According to r2SCAN+rVV10, the (011) surface of K2NaGaP2 [Ibam] (ending in P over K, from the bulk band edges) has a CBM depth below vacuum of 2.15 eV. According to r2SCAN+rVV10 with HSE06 band edges, a tungsten self-interstitial (W_i) in 3R-WS2 (defect formation energy minimized over growth conditions) (remark: further charges may be stable) has an E_form at the VBM (q = +3) of 4.07 eV, an E_form at the VBM (q = +2) of 3.60 eV, an E_form at the VBM (q = +1) of 3.94 eV and an E_form at the VBM (q = 0) of 4.83 eV. According to r2SCAN with HSE06 band edges, aluminum at the beryllium position (Al_Be) in BeSiAsP [Cc, #9] (defect formation energy minimized over growth conditions) has an E_form at the VBM (q = +1) of -0.40 eV and an E_form at the VBM (q = 0) of 1.27 eV. According to r2SCAN with HSE06 band edges, a titanium antisite on the antimony site (Ti_Sb) in ScTiSbO6 [P-31c, #163] (remark: further charges may be stable) has an E(0/-1) - E_VBM of 0.86 eV and an E_CBM - E(0/-1) of 3.58 eV.